{"formula": "TiMo2S5Se", "sg": "Cm", "xc": "rVV10", "V/N [Å3/atom]": 19.2}
{"formula": "CdZnAg4Cu6", "sg": "Amm2, orthorhombic", "xc": "MACE-MPA-0 (machine-learned potential)", "V/N [Å3/atom]": 15.0}
{"formula": "Rh2Ta", "sg": "Cmmm, orthorhombic", "xc": "PET-OMAD-S (machine-learned potential)", "V/N [Å3/atom]": 14.7}
{"formula": "Ba12Al2Zn", "sg": "I4/m", "xc": "PBEsol", "V/N [Å3/atom]": 47.1}
{"formula": "SnCa2Sr4GeTe8", "sg": "C2/m, monoclinic", "xc": "r2SCAN", "V/N [Å3/atom]": 34.6}
{"formula": "NiPt2Ti3Si3", "sg": "P3m1, trigonal", "xc": "PET-OMat-S (machine-learned potential)", "V/N [Å3/atom]": 16.2}
{"formula": "RbLiPdF6", "sg": "P312", "xc": "r²SCAN+D3(BJ)-ATM", "V/N [Å3/atom]": 16.0}
{"formula": "Sc6PAs5", "sg": "C2/m, monoclinic", "xc": "PBEsol", "V/N [Å3/atom]": 19.5}